First-principles data

Task: estimate the hybrid DFT (HSE06) result for the (001) face of AgAuCuSn (space group #11) (10.4 Å film) (remark: doubtful).
Answer: work function Φ 4.6 eV